DFT results

formula & space group & system & method & remark & result \\
\hline
Ag4Cu5O10 & #12 & - & r2SCAN+DMFT at 600 K, paramagnetic & - & largest unscreened (instantaneous) local moment along one axis within DMFT 1.01 μB; largest long-lived local moment along one axis in paramagnetic DMFT 0.49 μB; energy gap from paramagnetic DMFT 0.0 eV \\
NiN2O2F4 & #58 & - & r2SCAN+rVV10 & the magnetic order is undecided & magnetization M 0.22 μ_B/atom \\
AcMnN2 & Pmmn & - & DFT-r2SCAN & - & E_f -1.02 eV per atom \\
MgHfZn2 & #156 & - & DFT-r2SCAN & - & D_calc 8.06 g/cm^3; E_hull (compound itself excluded from the hull) 86 meV per atom; cohesive energy 2.88 eV per atom; electronic DOS g(E_F) 0.40 per eV per atom \\
Li2Ca2NdYF12 & Pc & (100) surface & DFT-r2SCAN & - & γ_surf 0.70 J m⁻² \\
BiInO3 & #15 & - & DFT-r2SCAN & - & magnetization M 0.00 μ_B/atom \\
K2TiTaS4 & #194 & - & DFT-r2SCAN & the magnetic order is undecided & largest atomic magnetic moment 0.75 μB; μ_0M_s 0.00 T; magnitude of the spin polarization at the Fermi level 0.00 %; ferromagnetic stabilization energy relative to the lowest competing magnetic order 0.0 meV per magnetic atom \\
Cu3CdSbS5 & #6 & - & r2SCAN+rVV10 & - & D_calc 4.88 g/cm^3; E_hull (compound itself excluded from the hull) 65 meV per atom; cohesive energy 3.54 eV per atom; electronic DOS g(E_F) 0.30 per eV per atom \\
FePtBe2 & #139 & - & DFT-r2SCAN & - & E_f -0.43 eV per atom \\
Ti11CrAl6N6 & P31m & double counting: following, bands: r2scan, kelvin: 600 & r2SCAN+DMFT at 600 K & - & minimum of the magnetic-ion character at the VBM and at the CBM (DMFT, 0 if gapless or if the gap is set by a wide band) 0.00 % \\
Ti2B & #140 & - & DFT-r2SCAN & - & magnetization M 0.00 μ_B/atom \\
Ga4Si5O15 & #5 & no spin & DFT-r2SCAN & - & volume per atom 13.2 Å³ per atom \\
Ni2RhPd2 & R-3m & - & DFT-r2SCAN & the magnetic order is undecided & magnetization M 0.62 μ_B/atom \\
ZnFeAuSe3 & Pmn21 & - & r2SCAN+rVV10 & - & E_f -0.39 eV per atom \\
Nb2V5Cu3 & #164 & - & DFT-r2SCAN & - & magnetization M 0.02 μ_B/atom \\
Sr2LaTaO6 & #7 & - & DFT-r2SCAN & - & volume per atom 15.0 Å³ per atom \\